Computed values

Q: What does DFT-HSE06 give for V_N near the interfaces of Si3N4 on polar-terminated GaN (3.7 Å into the amorphous Si3N4 from interface 2, the N face, (000-1), of GaN against Si3N4, at a site bonded to 3 Si) (remark: one site in one model)?
A: The net spin magnetic moment in charge state +1 is 0.00 μB and the d(Si–Si), shortest across the vacancy in the +1 charge state is 2.50 Å.

Q: What does transition-state theory on RPBE with r2SCAN+rVV10's prefactor give for one Ni adatom at the triangular-microfaceted B step of the Cu(111) surface (remark: the same calculation in r2SCAN+rVV10 missed its lab check on barriers)?
A: The hop frequency per pathway along the bottom of the step at 25 °C is 6.6e+06 s⁻¹, the hop frequency per pathway along the bottom of the step at 100 °C is 8.9e+07 s⁻¹, the hop frequency per pathway along the bottom of the step at 250 °C is 1.7e+09 s⁻¹ and the hop frequency per pathway along the bottom of the step at 400 °C is 8.7e+09 s⁻¹.

Q: What does DD-PBE0 on HSE06 geometries give for a defect pair of a N-for-O substitution and a Ti-for-Hf substitution in HfO2 (hafnium oxide) in Pca21 (charge 0, spin 1/2, on the O site with 3 Hf at a mean 2.10 Å, about C1 symmetry, nucleus: Ti with 1 N at 1.94 Å and 6 O at 2.03 to 2.28 Å, part of the defect, 1.94 Å from the atom with the most spin) (remark: this charge is never the stable one; the electron may be partly the host's own)?
A: The Voronoi spin population of the atom is -0.017 electrons.

Task: estimate the TASK result for V_Al near the interfaces of SiO2 on polar-terminated Al0.25Ga0.75N (5.8 Å into the Al0.25Ga0.75N from interface 1, the metal face, (0001), of Al0.25Ga0.75N against SiO2, at a site bonded to 4 N) (remark: one site in one model; a broken-symmetry spin state; the same calculation in HSE06 missed its lab check).
Answer: effective U for charge state 0 0.79 eV

Q: What does HSE06 (relaxed in HSE06) give for interstitial oxygen in amorphous InGaZnO4 quenched at 270 K/ps (at a site where it rests at charge 0 as a peroxide ion, with O bonded to Zn at 1.94 Å, Zn at 1.98 Å, and O bonded to Zn at 1.93 Å, In at 2.15 Å, Fermi level at the conduction band minimum, against ½O2) (remark: a learned potential made the glass; not checked against measurements, and a related check on crystals missed; one site in one model; includes a lasting rearrangement of the glass)?
A: The defect formation energy E^f[X^q] for q = -2 is -0.67 eV.

Task: estimate the RPBE on rescaled r2SCAN geometries result for an excess chlorine atom in a-W2C (in one cell, at the highest saddle of the easiest endless path, with nearby atoms W 2.28, W 2.35, W 2.35, W 2.40, C 2.41, C 2.48, W 2.88 Å away, without zero-point energy) (remark: not checked against measurements; for H in metallic glasses such barriers are mostly above the measured ones; a learned potential made the glass).
Answer: energy barrier to permeation per permeating atom measured from gas-phase Cl2 5.24 eV

Q: What does transition-state theory on HSE06-D3(BJ)//r2SCAN+rVV10 with a ωB97M-V cluster correction give for the reaction O-SiH3* + iPrOH → O-SiH2(OiPr)* + H2 (co-reactant's ligand exchange; following O-H* + SiH3(NiPr2) → O-SiH3* + HNiPr2; the grafted Si is bonded to one O of the surface) on low-cristobalite SiO2(101) carrying 4.9 single (Q³) SiOH groups per 100 Å² (1.63 nm² cell) (remark: r2SCAN+rVV10 missed its lab check on barriers; a higher saddle may lie on the way)?
A: The log10 of the reaction rate per free site (s⁻¹) from the gas phase at 1 Torr and 100 °C is -9.3, the log10 of the reaction rate per free site (s⁻¹) from the gas phase at 1 Torr and 200 °C is -7.5, the log10 of the reaction rate per free site (s⁻¹) from the gas phase at 1 Torr and 300 °C is -6.3, the log10 of the reaction rate per free site (s⁻¹) from the gas phase at 1 Torr and 400 °C is -5.5, the base-10 log of the elementary-step rate constant, in s⁻¹, from the adsorbed initial state at 100 °C is -8.1 and the base-10 log of the elementary-step rate constant, in s⁻¹, from the adsorbed initial state at 200 °C is -4.0.

Task: estimate the r2SCAN on r2SCAN+rVV10 geometries result for an unsupported 6-cation-layer (111) slab cleaved from ferroelectric o-ZrO2 (Pca21) (polar axis c, with 1 × (OH⁻ added on the positive face and H⁺ added on the negative face), doped with 2 Y for Zr and 1 O vacancy per 46 Å² cell, dopants in the middle layers) (remark: not checked against measurements).
Answer: solution energy relative to bixbyite Y2O3 and monoclinic ZrO2 0.232 eV per Y

Q: What does r2SCAN+rVV10 give for a parallel bilayer of CdCl2 with its upper layer shifted 1/6 of the cell's long diagonal from AbC CaB stacking (sites lettered from the bottom, anions in capitals, AbC AbC is at 1/3) (remark: not checked against measurements)?
A: The total energy referenced to the AbC AbC stacking order is 38.00 meV per unit cell and the vertical distance between the nearest atomic planes of adjacent layers is 3.381 Å.

Q: What does rev-vdW-DF2 give for the reaction Mo((CH3)3CN)2(N(CH3)2)2* → Mo((CH3)3CN)(N(CH3)2)2* + (CH3)3CN* on Si-terminated tetragonal MoSi2(112) precovered with 3.6 I per nm² (1.65 nm² cell) (remark: this method missed its lab check on clean surfaces' barriers; the surface itself rearranges)?
A: The forward barrier Ea,fwd, referenced to the adsorbed reactant is 2.29 eV and the apparent activation energy relative to the gas-phase reactant is -0.35 eV.

Q: What does RPBE ΔSCF on r2SCAN+rVV10 geometries give for a C atom (bonded to 3 H and C; one of 2 alike) of intact adsorbed iPrOH on clean Ru(0001) (coverage 0.99 per nm²) (remark: not checked against measurements)?
A: The core-level C 1s binding-energy shift (relative to C bonded to 3 H and C in gaseous iPrOH, a mean over 2 such atoms, after adding the adsorbate-free surface's work function) is -1.09 eV.

Q: What does rev-vdW-DF2//r2SCAN+rVV10 give for the ligand transfer F* + HI → I* + HF, which hands I to a top La atom (originally bonded to 9 F) on LaF3(0001) (1.33 nm² cell) (remark: not checked against measurements; other bonds change too)?
A: The E_ads of the reactant prior to reaction (more negative = stronger binding) is -0.25 eV, the reaction energy from the separated reactants to the separated products is -0.05 eV, the reaction energy with products still adsorbed, relative to the separated reactants is -0.51 eV and the desorption energy of the volatile product is 0.46 eV.

Q: What does DFT-HSE06 give for a defect pair of a S-for-C substitution and the C self-interstitial in 4H-silicon carbide (on the hexagonal site of C, net spin 1 μB at charge +1 and 0 μB at charge 0, in a metastable form at charge +1) (remark: it has rearranged away from the named sites; such energies were too low in their lab check)?
A: The Eem for electron capture at q = +1 (vertical, if radiative) is 2.05 eV, the vertical photoionization energy for electron emission from charge state 0 is 2.90 eV, the vertical luminescence energy for valence-band hole capture, initial defect charge 0 is 0.24 eV and the vertical photoionization energy for hole emission from charge state +1 is 1.09 eV.

Task: estimate the rev-vdW-DF2 result for SiH2I2(ads) → SiH2I(ads) + I(ads) on Si-terminated IrSi(011), axes b < a < c, at an F precoverage of 5.1 nm⁻² (1.57 nm² cell) (remark: this method missed its lab check on clean surfaces' barriers; a bond is so stretched that an adsorbate may be little more than its pieces; an adsorbed state may be short-lived).
Answer: transition-state energy relative to the separately adsorbed products 2.50 eV

Task: estimate the DFT-HSE06 result for Hf0.5Zr0.5O2 in the tetragonal P42/nmc structure with Al replacing 6.25% of the cations and H replacing 3.12% of the anions (stress-free, one quasi-random Hf15Zr15Al2O62H2 cell) (remark: the same calculation in r2SCAN+rVV10 missed its lab check; the tetragonal cell is distorted, and is tetragonal only on average; the cell is held, and may deform if free; linear only in small fields; functionals disagree widely).
Answer: orientationally averaged static dielectric constant, clamped cell 25.9, lowest principal static dielectric constant at constant strain 17.7, intermediate principal static κ at fixed strain 23.2 and greatest principal value of the static relative permittivity tensor at zero strain change 36.8

Q: What does TASK give for substitutional N on an O site near the amorphous Al2O3/amorphous In3GaZn2O8 interface (0.1 Å into the amorphous In3GaZn2O8 from interface 1) (remark: one site in one model; the glass itself may hold the carrier; includes a wider rearrangement of the stack; an unsure charge correction; its depth differs with its charge; the same calculation in HSE06 missed its lab check)?
A: The ε(+5/+4) − E_VBM, a-In3GaZn2O8 is 0.11 eV, the ε(+4/+3) − E_VBM, a-In3GaZn2O8 is 0.92 eV and the ε(+3/-1) − E_VBM, a-In3GaZn2O8 is 1.09 eV.

Task: estimate the ωB97M-V/SMD//B3LYP-D4 with no outer waters result for the aqueous conversion of [V(C2H4O2)(OH)(H2O)4]²⁺ (octahedral, triplet, ligand bound by 1 carboxyl O, protonated at carboxyl O) to [V(C2H3O2)(H2O)6]²⁺ (capped trigonal prismatic, triplet, ligand bound by 1 carboxyl O) (balanced by liquid water; ligand, in any protonation state: acetate) (remark: not checked against measurements).
Answer: standard-state Gibbs free energy change (25 °C) 37.6 kJ/mol

Task: estimate the r2SCAN on r2SCAN+rVV10 geometries result for a surface Si atom (bonded to 3 N, and to N of the adsorbate; 0.2 Å below the adsorbate-free surface's top heavy atom; one of 2 alike) beside intact adsorbed HfCp(NMe2)3 on bare β-Si3N4(0001) (coverage 0.67 per nm²) (remark: the surface is metastable, as it has a lower form; partly dissociated, with a bond stretched by over 18%; at best metastable, as a reacted form is lower).
Answer: initial-state Bader charge of Si (no core hole) 3.04 e, final-state Bader charge of Si, including the core-hole charge 2.93 e and range (max − min) of Si 2p3/2 shifts over like atoms in the initial-state approximation 0.18 eV

Q: What does DFT-HSE06 give for a near-interface Ge dangling bond with two Si and one Ge back-bonds at SiO2 on strain-relaxed Si0.75Ge0.25(001) (1.4 Å into the Si0.75Ge0.25 from interface 1, total charge 0, reaction: Ge• + H2O → Ge-OH + H) (remark: one path at one site in one model; the bonds that change differ from those named; the released atom ends up bonded, not free; more than one step, with one saddle converged; the products have a lower arrangement; not checked against measurements)?
A: The back-reaction barrier, Eb,rev is 0.93 eV.

Task: estimate the r2SCAN+rVV10 result for rock salt-type GaN:Li,Si (4.17% Li, 8.33% Si, relative to all cations) (stress-free, one quasi-random Ga42Si4Li2N48 cell).
Answer: cell volume normalised by the number of cation sites 18.40 Å³

Task: estimate the RPBE result for a single Mn adatom at a densely packed step edge of Ta(110) (remark: functionals disagree on its spin).
Answer: energy change on moving from the terrace to the foot of the step -0.531 eV

Q: What does r2SCAN + Kubo-Greenwood on PBEsol geometries give for amorphous-phase Ru30W45C25 (melt-quenched, atoms at rest) (remark: this method missed its lab check on glasses; a learned potential made the glass)?
A: The ρ_res is 158 micro-ohm cm.

Q: What does RPBE-D3//r2SCAN+rVV10 give for MoO2Cl2 on hydroxylated m-ZrO2(-111) (2.3 terminal OH, 2.3 bridging OH, 2.3 H2O per nm²) (coverage 0.75 per nm², intact) (remark: not checked against measurements; a bond of the surface opens)?
A: The ΔE_ads (negative means binding) is -1.54 eV.

Q: What does harmonic transition-state theory on rev-vdW-DF2 give for the reaction Al(CH3CH(CH2)CH3)(hfac)* → Al(hfac)* + CH3CH(CH2)CH3* on Al/Cu-terminated η2-CuAl(001) (axes b < c < a) (hfac: hexafluoroacetylacetonate) (remark: this method missed its lab check on barriers)?
A: The log10 kf(200 °C) in s⁻¹ is -5.8, the log10 kf(300 °C) in s⁻¹ is -2.5, the log10 kf(400 °C) in s⁻¹ is -0.2 and the log10 of the reverse rate constant in s⁻¹ at 300 °C, per site at unit coverages is 2.0.